Computed values

monoclinic KO$_{3}$Cl (space group P2$_{1}$/m, No. 11) was studied in PBEsol, where its mean Cl–neighbor distance (3 nearest neighbors) equals 1.499 angstrom.